compound	space group	system	functional	WF [eV]
TiNb2Mo3	Amm2	(010) surface, 4.6 Å film	GGA-PBEsol	4.53